DFT results

[HSE06] 3R-MoS2 (R3m), Sr on Mo's site: distance from the Sr atom to its nearest neighbour, S (charge 0) = 2.69 Å, displacement of the Sr atom from the lattice site (charge 0) = 0.13 Å, distance from the Sr atom to its nearest neighbour, S (charge -1) = 2.69 Å, displacement of the Sr atom from the lattice site (charge -1) = 0.06 Å, distance from the Sr atom to its nearest neighbour, S (charge -2) = 2.68 Å, displacement of the Sr atom from the lattice site (charge -2) = 0.03 Å